{"compound": "Si", "system": "interstitial Ni, charge 0", "method": "r2SCAN", "remark": "such values missed their lab check; one k-point can split like atoms by about 0.3 eV; the frozen core may make Si's shifts 10 to 20% too large", "Si 2p binding energy shift relative to defect-free bulk in the initial-state approximation (single atom 4.4 Å from the defect centre) [eV]": 0.04, "ΔE_B(Si 2p) relative to the perfect crystal (initial state, mean of 3 atoms 4.5 Å from the defect centre) [eV]": 0.08}